Calculated properties

Si: silicon with 1 H added and 2 Si removed, in charge state −1, structure 755d81 / PBEsol / relative energy (starting structure = 0): -1.20 eV